At the hybrid DFT (HSE06) level, Hf4VN4 (I4/m) (remark: doubtful: it includes the strain energy of another functional's geometry) shows an E_f of -1.50 eV per atom.

According to PET-OMat-S (machine-learned potential), Ti2Mn3PdCd2 (Fmmm) has an E_f of 0.00 eV per atom.

At the DFT (PBEsol) level, B4PAsBiSb (Pm) shows an E_f of 0.33 eV per atom.

According to r²SCAN+SOC, YF3 (yttrium trifluoride) (P-3c1) has an E_f of -4.47 eV per atom. In the lab, YF3 (Pnma) shows a formation enthalpy of -1718.8 kJ/mol (298 K).